Simulation summary

hexagonal LiSrPO₄ | r²SCAN+rVV10 | mass per unit volume 3.52 g cm⁻³ | E_hull (compound itself excluded from the hull) 54 meV atom⁻¹ | atomisation energy per atom 5.59 eV/atom
LaB₆ (Pm3̄m) | PBEsol | resistivity ρ at 300 K 7 μΩ cm [expt.: resistivity 15 μΩ cm (300 K)]
BaPbAlNbO₆ (F4̄3m) | HSE06 | computed minimum direct band gap 4.48 eV | computed band gap with SOC 4.04 eV
RhPt (P4/mmm) | r2SCAN | absorption length at 30.4 nm (TDDFT) 10.4 nm | absorption length at 58.4 nm (TDDFT) 3.7 nm | reflectivity at 30.4 nm (TDDFT) 2.67 % | reflectivity at 58.4 nm (TDDFT) 26.9 %
KNi2Se3 (R-3m) | r2SCAN | total magnetic moment per atom 0.0 μ_B/atom
NbFe₂B₄ (Immm) | r2SCAN | transport spin polarisation P_t (negative for minority spin) 0.0 % | minimum directional plasma frequency 2.96 eV | max. eigenvalue of the ω_p tensor 3.44 eV | resistivity × mean free path (ρλ) 17.0 10⁻¹⁶ Ω m² | ρ × λ (best axis) 14.1 10⁻¹⁶ Ω m² | ρλ figure of merit along the least favorable axis 19.3 10⁻¹⁶ Ω m²
Ba₂PbWO₆ (R3̄) | r2SCAN | average electron effective mass 0.72 m0
vacancy-ordered double perovskite K₂PdCl₆ | r²SCAN+rVV10 | average electron effective mass 0.64 m0